monoclinic Pt<sub>2</sub>LaGe<sub>2</sub> [P2<sub>1</sub>/c, #14], (1 0 2) surface by r2SCAN -> surface energy γ 1.2 J m-2